1. 4H-SiC, C–N defect pair (C_i–N_i), 4H polytype, charge -1, C1 symmetry, local vibrational mode: the 3rd highest of 7: r2SCAN meta-GGA share of the mode's kinetic energy (on a C 1.45 Å from the defect's N) 0.56, share of the mode's kinetic energy (on the defect's N) 0.23, share of the mode's kinetic energy (on the defect's C) 0.07, share of the mode's kinetic energy (on a Si 1.65 Å from the defect's N) 0.03, share of the mode's kinetic energy (on a C 1.51 Å from the defect's C) 0.03, angle of the motion from the c axis (for the defect's N) 68 degrees
2. diamond-cubic Ge (Fd-3m), interstitial C, at the measured lattice, charge +1, C2v symmetry, local vibrational mode: the highest of 2, mainly a stretch of Ge-C: r2SCAN meta-GGA share of the mode's kinetic energy (on the defect's C) 0.90, share of the mode's kinetic energy (on a Ge 1.85 Å from the defect's C) 0.10, angle of the motion from a ⟨100⟩ direction (for the defect's C) 0 degrees
3. monoclinic HfO2 (P2_1/c), Ba–N defect pair (Ba_Hf–N_O), charge +3, at a 3-fold site of O, C1 symmetry, local vibrational mode: the highest of 2, mainly a stretch of O-N: r2SCAN meta-GGA share of the mode's kinetic energy (on the defect's N) 0.61, share of the mode's kinetic energy (on an O 1.25 Å from the defect's N) 0.36, share of the mode's kinetic energy (on an O 1.28 Å from the defect's N) 0.03
4. β-Si3N4 (P6_3/m), C–Hf defect pair (C_Si–Hf_Si), charge -2, C1 symmetry, local vibrational mode: the 2nd highest of 2, mainly a stretch of N-C: r2SCAN meta-GGA share of the mode's kinetic energy (on the defect's C) 0.50, share of the mode's kinetic energy (on an N 1.38 Å from the defect's C) 0.37, share of the mode's kinetic energy (on an N 1.31 Å from the defect's C) 0.09, angle of the motion from the c axis (for the defect's C) 69 degrees
5. α-Al2O3 (R-3c), Ge on Al's site next to interstitial H, charge -2, C3 symmetry, local vibrational mode: the highest of 2, mainly a stretch of Ge-H: r2SCAN meta-GGA share of the mode's kinetic energy (on the defect's H) 0.99, angle of the motion from the c axis (for the defect's H) 0 degrees
6. ZrHfO4 (Pc), C–Si defect pair (C_O–Si_Hf), polar orthorhombic phase, Hf and Zr in alternate (001) planes, charge +4, at a 4-fold site of O, C1 symmetry, local vibrational mode: the 3rd highest of 5, mainly a stretch of O-Si: r2SCAN meta-GGA share of the mode's kinetic energy (on an O 1.66 Å from the defect's Si) 0.53, share of the mode's kinetic energy (on the defect's Si) 0.33, share of the mode's kinetic energy (on an O 1.68 Å from the defect's Si) 0.07
7. Si-I, Te–N defect pair (Te_Si–N_i), charge +1, Cs symmetry, local vibrational mode: the 3rd highest of 3, mostly of atoms other than the defect's N: r2SCAN meta-GGA share of the mode's kinetic energy (on a Si 1.76 Å from the defect's N) 0.47, share of the mode's kinetic energy (on a Si 1.74 Å from the defect's N) 0.22, share of the mode's kinetic energy (on a Si 1.71 Å from the defect's N) 0.19, share of the mode's kinetic energy (on the defect's N) 0.05
8. monoclinic Ga2O3, C–Ti defect pair (C_O–Ti_Ga), charge -1, at a 4-fold site of O and a 6-fold site of Ga, C1 symmetry, local vibrational mode: the only one: r2SCAN meta-GGA share of the mode's kinetic energy (on the defect's C) 0.87, share of the mode's kinetic energy (on a Ga 1.87 Å from the defect's C) 0.03, share of the mode's kinetic energy (on a Ti 1.92 Å from the defect's C) 0.03
9. bixbyite In2O3 (Ia-3), Al–C defect pair (Al_In–C_O), charge +2, C1 symmetry, local vibrational mode: the 2nd highest of 7, an asymmetric O-C-O stretch: r2SCAN meta-GGA (remark: the structure may be metastable in r2SCAN) share of the mode's kinetic energy (on the defect's C) 0.68, share of the mode's kinetic energy (on an O 1.28 Å from the defect's C, the higher in share of 2 such) 0.16, share of the mode's kinetic energy (on an O 1.28 Å from the defect's C, the lower in share of 2 such) 0.15, angle of the motion from a ⟨110⟩ direction (for the defect's C) 4 degrees
10. alpha-quartz SiO2 (P3221), Al on Si's site next to interstitial Li, charge 0, C2 symmetry, local vibrational mode: the only one, mostly of atoms other than the defect's Al, in a phonon gap: r2SCAN meta-GGA share of the mode's kinetic energy (on an O 1.77 Å from the defect's Al, the higher in share of 2 such) 0.32, share of the mode's kinetic energy (on an O 1.77 Å from the defect's Al, the lower in share of 2 such) 0.32, share of the mode's kinetic energy (on a nearby Si, the higher in share of 2 such) 0.14, share of the mode's kinetic energy (on a nearby Si, the lower in share of 2 such) 0.14
11. wurtzite GaN, As–P defect pair (As_N–P_N), charge +2, C1 symmetry, local vibrational mode: the highest of 2, in a phonon gap: r2SCAN meta-GGA share of the mode's kinetic energy (on the defect's P) 0.74, share of the mode's kinetic energy (on a Ga 2.25 Å from the defect's P, the higher in share of 2 such) 0.13, share of the mode's kinetic energy (on a Ga 2.25 Å from the defect's P, the lower in share of 2 such) 0.04, share of the mode's kinetic energy (on a Ga 2.26 Å from the defect's P) 0.03, angle of the motion from the c axis (for the defect's P) 62 degrees
12. zinc-blende AlAs (F-43m), O on As's site next to interstitial H, charge 0, Cs symmetry, local vibrational mode: the 7th highest of 10 found about its light atoms, in a phonon gap: r2SCAN meta-GGA (remark: further local modes may be missing) share of the mode's kinetic energy (on an Al 1.69 Å from the defect's H) 0.35, share of the mode's kinetic energy (on the defect's O) 0.35, share of the mode's kinetic energy (on the defect's H) 0.03, angle of the motion from a ⟨110⟩ direction (for the defect's O) 17 degrees
13. zinc-blende SiGe, B at an interstitial site (B_i), an ordered alloy, charge +1, C3v symmetry, local vibrational mode: the highest of 3 found about its light atoms: r2SCAN meta-GGA (remark: the structure may be metastable in r2SCAN; further local modes may be missing) share of the mode's kinetic energy (on the defect's B) 0.87, share of the mode's kinetic energy (on a Si 2.02 Å from the defect's B) 0.11, angle of the motion from a ⟨111⟩ direction (for the defect's B) 0 degrees
14. 2H-MoS2, H at an interstitial site (H_i), 2H polytype, at the measured lattice, charge +1, C3v symmetry, local vibrational mode: the 2nd highest of 2, a bend or wag of H across its bond to S, 2-fold degenerate: r2SCAN meta-GGA share of the mode's kinetic energy (on the defect's H) 0.69, share of the mode's kinetic energy (on an S 1.36 Å from the defect's H) 0.26
15. zinc-blende GaAs (F-43m), O at an interstitial site (O_i), charge 0, C1 symmetry, local vibrational mode: the 2nd highest of 2: r2SCAN meta-GGA share of the mode's kinetic energy (on the defect's O) 0.56, share of the mode's kinetic energy (on a Ga 1.82 Å from the defect's O) 0.24, share of the mode's kinetic energy (on an As 1.76 Å from the defect's O) 0.19, angle of the motion from a ⟨110⟩ direction (for the defect's O) 24 degrees
16. tungstenite (WS2) (P6_3/mmc), H–H defect pair (H_i–H_i), 2H polytype, at the measured lattice, charge 0, C2h symmetry, local vibrational mode: the 2nd highest of 5, mainly a rattling of the whole H2 molecule: r2SCAN meta-GGA share of the mode's kinetic energy (on the other of the defect's two H) 0.47, share of the mode's kinetic energy (on one of the defect's two H) 0.47, angle of the motion from the c axis (for the other of the defect's two H) 7 degrees